Computed values

A sheet of tetragonal vanadyl phosphate in P4/nmm (2 layers thick) was studied in TASK, where its mean electron effective mass equals 2.52 m_e.
Au substituting for Ir in YTiNbIr2 in I-4m2 (1 in 10) was studied in r2SCAN+SOC, where its density of states within about 0.4 eV of the Fermi level equals 0.651 states/eV per atom.
Within PBEsol, the (110) surface of TiIr4Al5 in P4/mmm (8.3 Å film) is found to have a work function of 4.9 eV.
Within HSE06, tetragonal CaPdMnGe2(100) in I-4m2 (film thickness 8.3 Å) (remark: doubtful) is found to have a spin polarisation near the Fermi level of 10.16 %.
Within mBEEF, an In_Al center in a sheet of MgAl2Se4 (1 of 8 replaced) is found to have an ionization energy of 5.5 eV.
Within SevenNet-l3i5 (machine-learned potential), As substituting for Ge (site 1 of 2) in Si3CGe2 in P3m1 (1 in 8) is found to have a substitution energy of 0.0 eV.
hexagonal Ba2AuCuAs2(11-20) in P-6m2 (film thickness 11.0 Å) was studied in PBEsol, where its ionization energy equals 3.4 eV.
A P_Se center in orthorhombic Pb2SeTe in Pmm2 (1 of 8 replaced) was studied in r2SCAN, where its lattice constant a equals 4.455 Å, its lattice constant b equals 6.327 Å, its lattice constant c equals 4.610 Å, its mean distance from the doped site to its 6 nearest neighbours equals 3.026 Å and its change in volume per atom equals -0.859 %.
A (100) film of YMnFeGe2 (about 8 Å thick) was studied in PBEsol, where its lattice constant a equals 3.886 Å, its lattice constant b equals 10.48 Å, its mean distance to the nearest neighbour equals 2.465 Å and its height between the outermost atoms equals 6.242 Å.
A neutral V_Ge center (next to 2 S, 3 Se and 1 Te) in triclinic Ge3SSeTe in P1 (36-atom supercell, elemental reference states) was studied in optB88-vdW (remark: doubtful: it includes the strain energy of another functional's geometry), where its formation energy equals 1.2 eV.
Within HSE06, monoclinic Mo4Mn5CrFe2 in C2/m is found to have a computed band gap of 0.0 eV.
Within optB86b-vdW, a Sn_In center (site 2 of 2) in triclinic In2Ga6AsSb7 in P1 (1 of 6 replaced) (remark: doubtful: it includes the strain energy of another functional's geometry) is found to have a substitution energy of 0.3 eV.